At the DFT-PBE level, a (11-20)-oriented FeNi surface (R-3m) (slab thickness = 7.6 Å) shows an electronic density of states near the Fermi level (within about 0.2 eV) of 1.108 states/eV per atom, a degree of spin polarisation around EF of -63.21 % and a largest on-site spin moment of 2.937 μB. According to DFT-PBE, a (010)-oriented E-phase NiSiTi surface (slab thickness = 3.6 Å) has an electronic density of states near the Fermi level (within about 0.2 eV) of 0.866 states/eV per atom. At the DFT-PBE level, a (010)-oriented NbO8TaW2 surface (Cmm2) (slab thickness = 3.5 Å) (remark: doubtful) shows an electronic density of states near the Fermi level (within about 0.2 eV) of 0.191 states/eV per atom. At the DFT (LDA) level, a thin (110)-oriented layer of iron (thickness t ≈ 14 Å) shows an electronic density of states near the Fermi level (within about 0.2 eV) of 1.133 states/eV per atom, a degree of spin polarisation around EF of 25.74 % and a largest on-site spin moment of 2.312 μB. According to DFT-PBEsol, 1T-lithium titanium disulfide (P-3m1) has an electronic density of states near the Fermi level (within about 0.2 eV) of 0.489 states/eV per atom and an avg. Fermi velocity vF of 3.880 10⁵ m/s. At the DFT-r2SCAN level, a (101)-oriented AlZr2 surface (I4/mcm) (slab thickness = 12.7 Å) shows an electronic density of states near the Fermi level (within about 0.2 eV) of 1.038 states/eV per atom. At the DFT-PBE level, the (110) surface of Ta3Mo3N4 (P4mm) (8.6 Å film) shows an electronic density of states near the Fermi level (within about 0.2 eV) of 0.586 states/eV per atom. At the DFT-PBEsol level, a (001)-oriented RhRu2 surface (Cmcm) (slab thickness = 8.5 Å) shows an electronic density of states near the Fermi level (within about 0.2 eV) of 1.261 states/eV per atom. According to DFT-PBEsol, a (11-20)-oriented ordered Hf0.25Zr0.75 surface (P-6m2) (slab thickness = 9.5 Å) (remark: doubtful) has an electronic density of states near the Fermi level (within about 0.2 eV) of 0.970 states/eV per atom. At the WC level, the (010) surface of Nb2AsP (Imm2) (5.1 Å film) shows an electronic density of states near the Fermi level (within about 0.2 eV) of 1.021 states/eV per atom. According to RPBE, a (001)-oriented β-tin silicon surface (I4_1/amd) (slab thickness = 7.2 Å) (remark: doubtful) has an electronic density of states near the Fermi level (within about 0.2 eV) of 0.392 states/eV per atom. At the r2SCAN+rVV10 level, the (110) surface of VFe (Pm-3m) (12.0 Å film) (remark: doubtful) shows an electronic density of states near the Fermi level (within about 0.2 eV) of 0.892 states/eV per atom, a degree of spin polarisation around EF of 15.17 % and a largest on-site spin moment of 2.001 μB. According to DFT-PBE, the (10-10) surface of TiNbRu4Al2 (R-3m) (5.0 Å film) has an electronic density of states near the Fermi level (within about 0.2 eV) of 0.793 states/eV per atom. According to DFT (LDA), HfZrNbN3 (Imm2) has an electronic density of states near the Fermi level (within about 0.2 eV) of 0.314 states/eV per atom. According to DFT (LDA), a (110)-oriented InSn surface (P4/mmm) (slab thickness = 9.4 Å) has an electronic density of states near the Fermi level (within about 0.2 eV) of 0.592 states/eV per atom. At the DFT-PBE level, a (111)-oriented L12 Fe3Pd surface (Pm-3m) (slab thickness = 8.6 Å) shows an electronic density of states near the Fermi level (within about 0.2 eV) of 1.222 states/eV per atom, a degree of spin polarisation around EF of -78.03 % and a largest on-site spin moment of 2.830 μB.